Computed values

formula & symmetry & theory & formation energy [eV per atom] & experiment \\
\hline
InTa3Se6 & P-62m & r2SCAN & -0.87 & - \\
rubidium tribromide (RbBr$_3$) & No. 123 & r2SCAN+rVV10 & -0.94 & RbBr3 (Pnma): formation enthalpy = -100 kcal/mol (298 K) \\
NaGeP & No. 160 & PBE & -0.29 & - \\
α-Zn$_2$BaP$_2$ & - & r2SCAN+rVV10 & -0.85 & - \\